ωB97M(2) with measured sublimation enthalpies run on reaction NiCp2(g) → Ni(s) + 5 C2H2(g) (remark: the same calculation in ωB97M-V missed its lab check) finished: reaction enthalpy at 298 K = 9.52 eV
ωB97M(2) with measured sublimation enthalpies run on the reaction WCl5(g) + 5/2 H2O(g) → W(s) + 5/4 O2(g) + 5 HCl(g) (remark: the same calculation in ωB97M-V missed its lab check) finished: reaction enthalpy at 298 K = 6.40 eV
CCSD(T) with measured sublimation enthalpies run on RhF6(g) + 3 H2O(g) = Rh(s) + (3/2) O2(g) + 6 HF(g) finished: reaction enthalpy at 298 K = -3.17 eV
ωB97M(2) with measured sublimation enthalpies and rev-vdW-DF2's formation energy of the solid run on the reaction MoCl4(g) + 3 SiH3CH3(g) → MoSi2(s) + SiCl4(g) + 3 H2(g) + 3 CH4(g) (remark: the same calculation in ωB97M-V missed its lab check) finished: reaction enthalpy at 298 K = -5.86 eV
ωB97M(2) with measured sublimation enthalpies run on reaction CoCp(CO)2(g) + 5/2 HCHO(g) → Co(s) + 5/2 C2H2(g) + 9/2 CO(g) + 5/2 H2(g) (remark: the same calculation in ωB97M-V missed its lab check) finished: reaction enthalpy at 298 K = 7.63 eV
CCSD(T) with measured sublimation enthalpies run on the reaction Mo((CH3)3CN)2Cl2(g) + SiH4(g) → Mo(s) + 2 CH3C(CH2)CH3(g) + SiCl2(g) + 3 H2(g) + N2(g) finished: reaction enthalpy at 298 K = 1.42 eV
ωB97M-V with measured sublimation enthalpies run on the reaction Ir(hfac)(CO)2(g) + 5/2 H2(g) → Ir(s) + 2 CF3CHO(g) + 2 CO(g) + CH4(g), hfac: hexafluoroacetylacetonate (remark: this method missed its lab check) finished: reaction enthalpy at 298 K = 0.21 eV
ωB97M(2) with measured sublimation enthalpies run on reaction Cu(dmap)2(g) + 2 [Al(CH3)2Cl]2(g) → Cu(s) + 2 Al(dmap)(CH3)2(g) + 2 Al(CH3)Cl2(g) + 2 CH3(g), dmap: 1-dimethylamino-2-propoxide (remark: the same calculation in ωB97M-V missed its lab check) finished: reaction enthalpy at 298 K = 1.69 eV
ωB97M(2) with measured sublimation enthalpies run on ruthenium growth reaction RuF5(gas) + 5/6 Al(CH3)3(gas) → Ru(solid) + 5/6 AlF3(gas) + 5/2 CH3F(gas) (remark: the same calculation in ωB97M-V missed its lab check) finished: reaction enthalpy at 298 K = -7.32 eV
ωB97M-V with measured sublimation enthalpies and rev-vdW-DF2's formation energy of the solid run on formation of solid TiSi2 from gaseous Ti(N(CH3)2)4 and 6 SiH2Cl2 with 4 SiHCl3, 4 CH3NCH2 and 6 H2 as gaseous by-products (remark: this method missed its lab check) finished: reaction enthalpy at 298 K = 3.18 eV
ωB97M(2) with measured sublimation enthalpies and rev-vdW-DF2's formation energy of the solid run on reaction Cu(P(CH3)3)Cp(g) + 2 [AlH(CH3)2]2(g) → CuAl(s) + Al(CH3)2Cp(g) + 2 Al(CH3)3(g) + P(CH3)3(g) + 2 H2(g) (remark: the same calculation in ωB97M-V missed its lab check) finished: reaction enthalpy at 298 K = 0.82 eV
CCSD(T) with measured sublimation enthalpies and rev-vdW-DF2's formation energy of the solid run on overall reaction 5 Ti(CH3)Cl3(g) + 21 SiH3Cl(g) → Ti5Si3(s) + 18 SiH2Cl2(g) + 11 H2(g) + 5 CH4(g) finished: reaction enthalpy at 298 K = -6.75 eV
ωB97M(2) with measured sublimation enthalpies and rev-vdW-DF2's formation energy of the solid run on the reaction 5 Ni(CH2CHCH2)Cp(g) + 8 AlI3(g) + 5/2 H2(g) → Ni5Al3(s) + 5 AlCp(g) + 5 C2H2(g) + 12 I2(g) + 5 CH4(g) (remark: the same calculation in ωB97M-V missed its lab check) finished: reaction enthalpy at 298 K = 32.99 eV
ωB97M(2) with measured sublimation enthalpies run on the reaction Pt(CH3)2(CO)2(g) + H2(g) → Pt(s) + 2 CO(g) + 2 CH4(g) (remark: the same calculation in ωB97M-V missed its lab check) finished: reaction enthalpy at 298 K = -1.32 eV
ωB97M(2) with measured sublimation enthalpies and rev-vdW-DF2's formation energy of the solid run on overall reaction 5 MoOCl4(g) + 8 SiH4(g) → Mo5Si3(s) + 5 SiCl4(g) + 11 H2(g) + 5 H2O(g) (remark: the same calculation in ωB97M-V missed its lab check) finished: reaction enthalpy at 298 K = -21.33 eV
ωB97M(2) with measured sublimation enthalpies and rev-vdW-DF2's formation energy of the solid run on the reaction Sc(MeCp)3(g) + 3 SiH2I2(g) → ScSi(s) + 3 cyclo[C(CH2)CHCHCHCH](g) + 2 SiHI3(g) + 7/2 H2(g) (remark: the same calculation in ωB97M-V missed its lab check) finished: reaction enthalpy at 298 K = 5.43 eV